initially clean Al(110) surface with F at a coverage of 13.3 × 10¹⁴ cm⁻², recoil ejection of AlF from the surface, outward normal recoil on the AlF moiety as a whole, bridging ligands shared with neighbours included, surface coordination 1 Al-Al/5 Al-F/1 F-Al, Al 2.37 Å down from the highest atom, 0.90 nm² surface cell, 0 K; r2SCAN molecular dynamics (remark: not checked against measurements); outward translational energy of desorbed AlF (estimated, 12.36 eV recoil): 0.52 eV; outward translational energy of desorbed AlF (estimated, 13.07 eV recoil): 2.08 eV; outward translational energy of desorbed AlF (estimated, 14.61 eV recoil): 4.21 eV